Computed values

ωB97M-V//ωB97X-D3(BJ) gives gaseous Ti(CF3)(OMe)3 (name: trimethoxo(trifluoromethyl)titanium) a change in the cation's energy on relaxing from the neutral's geometry of -1.24 eV and a change in the anion's energy on relaxing from the neutral's geometry of -1.05 eV.
ωB97M-V//ωB97X-D3(BJ) gives gaseous (SiMeCl2)2 (name: 1,1,2,2-tetrachloro-1,2-dimethyldisilane) a change in the cation's energy on relaxing from the neutral's geometry of -0.71 eV.
ωB97M-V//ωB97X-D3(BJ) predicts that gaseous RhMe(CO)3 (name: tricarbonyl(methyl)rhodium) has a change in the cation's energy on relaxing from the neutral's geometry of -0.30 eV and a change in the anion's energy on relaxing from the neutral's geometry of -0.12 eV.
ωB97M-V//ωB97X-D3(BJ) predicts that gaseous OiPr (name: isopropoxyl radical) has a change in the cation's energy on relaxing from the neutral's geometry (the cation is rearranged) of -4.51 eV and a change in the anion's energy on relaxing from the neutral's geometry of -0.18 eV.
ωB97M-V//ωB97X-D3(BJ) predicts that gaseous MnOCl2 (name: dichlorooxomanganese) (remark: spin-contaminated) has a change in the cation's energy on relaxing from the neutral's geometry (the cation is rearranged) of -0.79 eV and a change in the anion's energy on relaxing from the neutral's geometry of -0.61 eV.
ωB97M-V//ωB97X-D3(BJ) gives gaseous [AlH3]2 (name: aluminium trihydride dimer) a change in the cation's energy on relaxing from the neutral's geometry of -1.40 eV.
ωB97M-V//ωB97X-D3(BJ) gives gaseous Ru(MeCp)(NH2) (name: amido(methylcyclopentadienyl)ruthenium) a change in the cation's energy on relaxing from the neutral's geometry of -0.22 eV.
ωB97M-V//ωB97X-D3(BJ) predicts that gaseous SnMeI3 (name: triiodo(methyl)tin) has a change in the cation's energy on relaxing from the neutral's geometry of -0.69 eV and a change in the anion's energy on relaxing from the neutral's geometry of -1.23 eV.
ωB97M-V//ωB97X-D3(BJ) predicts that gaseous Sn(SiMe3)Cl3 (name: trichloro(trimethylsilyl)tin) has a change in the cation's energy on relaxing from the neutral's geometry of -0.73 eV.
ωB97M-V//ωB97X-D3(BJ) gives gaseous Fe(acac) (name: (acetylacetonato)iron) (remark: a ground state's spin is unsure) a change in the cation's energy on relaxing from the neutral's geometry of -0.36 eV.
ωB97M-V//ωB97X-D3(BJ) predicts that gaseous ICl3 (name: iodine trichloride) has a change in the cation's energy on relaxing from the neutral's geometry (the cation is rearranged) of -0.75 eV and a change in the anion's energy on relaxing from the neutral's geometry of -1.22 eV.
ωB97M-V//ωB97X-D3(BJ) gives gaseous VMe (name: methylvanadium) (remark: a structure keeps a stray imaginary mode) a change in the cation's energy on relaxing from the neutral's geometry of -0.03 eV.
ωB97M-V//ωB97X-D3(BJ) gives gaseous Si(SiCl3)Cl2 (name: dichloro(trichlorosilyl)silicon) a change in the cation's energy on relaxing from the neutral's geometry of -1.02 eV and a change in the anion's energy on relaxing from the neutral's geometry of -0.96 eV.
ωB97M-V//ωB97X-D3(BJ) gives gaseous ReO2 (name: rhenium dioxide) (remark: a ground state's spin is unsure) a change in the cation's energy on relaxing from the neutral's geometry of -0.56 eV.
ωB97M-V//ωB97X-D3(BJ) predicts that gaseous MoO2HCl (name: chlorohydridodioxomolybdenum) has a change in the cation's energy on relaxing from the neutral's geometry (the cation is rearranged) of -3.37 eV and a change in the anion's energy on relaxing from the neutral's geometry of -0.54 eV.
ωB97M-V//ωB97X-D3(BJ) gives gaseous Sn(OH)(acac) (name: (acetylacetonato)(hydroxo)tin) a change in the cation's energy on relaxing from the neutral's geometry of -0.81 eV and a change in the anion's energy on relaxing from the neutral's geometry of -0.36 eV.
ωB97M-V//ωB97X-D3(BJ) gives gaseous Si(OMe)3 (name: trimethoxosilicon) a change in the cation's energy on relaxing from the neutral's geometry of -1.63 eV and a change in the anion's energy on relaxing from the neutral's geometry of -0.88 eV.
ωB97M-V//ωB97X-D3(BJ) gives gaseous MoCl(PMe3) (name: chloro(trimethylphosphine)molybdenum) a change in the cation's energy on relaxing from the neutral's geometry of -0.74 eV and a change in the anion's energy on relaxing from the neutral's geometry of -0.04 eV.
ωB97M-V//ωB97X-D3(BJ) predicts that gaseous HfF4(thf) (name: tetrafluoro(tetrahydrofuran)hafnium) has a change in the cation's energy on relaxing from the neutral's geometry (the cation is in loosely held pieces) of -1.03 eV.
ωB97M-V//ωB97X-D3(BJ) gives gaseous TaCl4(NEt2) (name: tetrachloro(diethylamido)tantalum) (remark: the ion is at best metastable) a change in the cation's energy on relaxing from the neutral's geometry of -1.21 eV.
ωB97M-V//ωB97X-D3(BJ) predicts that gaseous Si(SiH3)F3 (name: trifluoro(silyl)silane) has a change in the cation's energy on relaxing from the neutral's geometry of -1.16 eV.
ωB97M-V//ωB97X-D3(BJ) predicts that gaseous SbEt2 (name: diethylantimony) has a change in the cation's energy on relaxing from the neutral's geometry of -0.19 eV and a change in the anion's energy on relaxing from the neutral's geometry of -0.05 eV.
ωB97M-V//ωB97X-D3(BJ) predicts that gaseous AlMe2(OSiH3) (name: dimethyl(siloxo)aluminium) has a change in the cation's energy on relaxing from the neutral's geometry of -0.69 eV.
ωB97M-V//ωB97X-D3(BJ) gives gaseous Al(PH3) (name: (phosphine)aluminium) a change in the cation's energy on relaxing from the neutral's geometry of -0.21 eV and a change in the anion's energy on relaxing from the neutral's geometry of -0.11 eV.
ωB97M-V//ωB97X-D3(BJ) gives gaseous OsBr2 (name: osmium dibromide) a change in the cation's energy on relaxing from the neutral's geometry of -0.08 eV and a change in the anion's energy on relaxing from the neutral's geometry of -0.04 eV.
ωB97M-V//ωB97X-D3(BJ) predicts that gaseous TiCp(NH2) (name: amido(cyclopentadienyl)titanium) has a change in the cation's energy on relaxing from the neutral's geometry of -0.12 eV.
ωB97M-V//ωB97X-D3(BJ) gives gaseous MnH(CO)4 (name: tetracarbonylhydridomanganese) (remark: a ground state's spin is unsure) a change in the cation's energy on relaxing from the neutral's geometry of -0.78 eV.
ωB97M-V//ωB97X-D3(BJ) predicts that gaseous PF5 (name: phosphorus pentafluoride) has a change in the cation's energy on relaxing from the neutral's geometry (the cation is in loosely held pieces) of -2.09 eV.
ωB97M-V//ωB97X-D3(BJ) gives gaseous Si(OH)2(OEt) (name: ethoxodihydroxosilicon) a change in the cation's energy on relaxing from the neutral's geometry of -1.59 eV and a change in the anion's energy on relaxing from the neutral's geometry of -0.78 eV.
ωB97M-V//ωB97X-D3(BJ) gives gaseous WCl(NH2) (name: amidochlorotungsten) (remark: a ground state's spin is unsure) a change in the cation's energy on relaxing from the neutral's geometry of -0.58 eV and a change in the anion's energy on relaxing from the neutral's geometry of -0.15 eV.
ωB97M-V//ωB97X-D3(BJ) gives gaseous VO2(OH) (name: hydroxodioxovanadium) a change in the cation's energy on relaxing from the neutral's geometry of -0.59 eV and a change in the anion's energy on relaxing from the neutral's geometry of -0.33 eV.
ωB97M-V//ωB97X-D3(BJ) predicts that gaseous AlCl2(dmp) (name: dichloro(3-dimethylaminopropyl)aluminium) has a change in the cation's energy on relaxing from the neutral's geometry of -1.07 eV.